First-principles data

GaAl4P5 [I-4, #82], (100) surface, film thickness 8.6 Å
functional: HSE06@PBE
ionization potential: 5.95 eV

ZnCdO2, film with its surfaces parallel to the (110) planes, approximately 9 Å thick, {100} in cubic notation
functional: r2SCAN meta-GGA
ionization potential: 4.89 eV

MoSTe, sheet
functional: HSE06 hybrid DFT
remark: doubtful
ionization potential: 6.26 eV

2H-SiC, (10-10) surface, 16.1 Å slab, dangling bonds saturated with H
functional: PBE+D3(BJ)
ionization potential: 4.93 eV